DFT results

Formula	Symmetry	System	Functional	Remark	Defect formation enthalpy ΔH_f [eV]
FeBr3	R-3, rhombohedral	neutral Fe monovacancy (VFe), 32-atom cell, Br-rich	TPSS	doubtful: it includes the strain energy of another functional's geometry	1.99
Al2BAs3	P3m1, trigonal	neutral Al monovacancy (VAl) (site 1 of 2), 24-atom cell, from the pure elements	DFT-PBEsol	doubtful	2.49
Cd4Hg2SSe5	Cm, monoclinic	neutral S interstitial (S_i), 36-atom cell, from the pure elements	DFT-r2SCAN	-	1.28
ZrNbC2	R-3m, rhombohedral	neutral Nb monovacancy (VNb), 28-atom cell, from the pure elements	DFT-r2SCAN	-	6.70